Q: What does DFT-HSE06 give for the hexagonal Zr3Ni4Si2(10-10) surface in No. 189 (5.4 Å slab)?
A: The density of states within about 0.2 eV of the Fermi level is 0.541 states/eV per atom.

Q: What does DFT-r2SCAN give for the monoclinic Ba8Pt3Pd2(110) surface in No. 12 (22.9 Å slab)?
A: The density of states within about 0.2 eV of the Fermi level is 0.493 states/eV per atom.

Q: What does TM give for the (100) surface of Sr2In3Bi2 in C2/m (11.2 Å film)?
A: The density of states within about 0.2 eV of the Fermi level is 0.525 states/eV per atom.

Q: What does DFT-PBEsol give for rhombohedral CoPdSi4 in No. 166?
A: The density of states within about 0.2 eV of the Fermi level is 0.177 states/eV per atom.

Q: What does r2SCAN+SOC give for the (110) surface of ZrCu2In in Fm-3m (6.7 Å film)?
A: The density of states within about 0.2 eV of the Fermi level is 0.621 states/eV per atom.

Task: estimate the DFT-HSE06 result for Ta2N in P-31m.
Answer: density of states within about 0.2 eV of the Fermi level 0.246 states/eV per atom

Q: What does PBEsol+SOC give for the orthorhombic Fe4PdNi5(110) surface in No. 47 (4.1 Å slab)?
A: The density of states within about 0.2 eV of the Fermi level is 1.123 states/eV per atom, the largest spin moment on one atom is 2.919 μB and the largest orbital moment on one atom, in size is 0.067 μB.

Q: What does HSEsol give for tetragonal Fe3Pd5 in No. 123?
A: The density of states within about 0.2 eV of the Fermi level is 0.441 states/eV per atom, the spin polarisation near the Fermi level is -55.99 % and the largest spin moment on one atom is 3.513 μB.

Task: estimate the r2SCAN+rVV10 result for the rhombohedral YNi2CuGa4(11-20) surface in No. 166 (10.1 Å slab).
Answer: density of states within about 0.2 eV of the Fermi level 0.427 states/eV per atom

Task: estimate the r2SCAN+SOC result for the tetragonal BaScAs(101) surface in No. 129 (7.9 Å slab).
Answer: density of states within about 0.2 eV of the Fermi level 1.124 states/eV per atom

Task: estimate the DFT-r2SCAN result for a thin film exposing the (110) face of Au2AgZn (about 10 Å thick, with cadmium in place of the outermost silver) (remark: doubtful).
Answer: density of states within about 0.2 eV of the Fermi level 0.318 states/eV per atom

Task: estimate the DFT-r2SCAN result for the (110) surface of TiFeIrGa in F-43m (10.5 Å film) (remark: doubtful).
Answer: density of states within about 0.2 eV of the Fermi level 0.616 states/eV per atom, spin polarisation near the Fermi level -29.91 % and largest spin moment on one atom 2.648 μB

Task: estimate the DFT (LDA) result for the (0001) surface of Nb4V2Mo3 in P-3m1 (16.3 Å film).
Answer: density of states within about 0.2 eV of the Fermi level 0.919 states/eV per atom

Task: estimate the BEEF-vdW result for the (110) surface of IrNi4Zn5 in P4/mmm (8.3 Å film) (remark: doubtful).
Answer: density of states within about 0.2 eV of the Fermi level 0.556 states/eV per atom

Q: What does DFT-HSE06 give for the rhombohedral Hf2GaN(11-20) surface in No. 166 (4.8 Å slab)?
A: The density of states within about 0.2 eV of the Fermi level is 0.411 states/eV per atom.

Q: What does rev-vdW-DF2 give for the (11-20) surface of Hf2PbC in P63/mmc (8.3 Å film)?
A: The density of states within about 0.2 eV of the Fermi level is 0.476 states/eV per atom.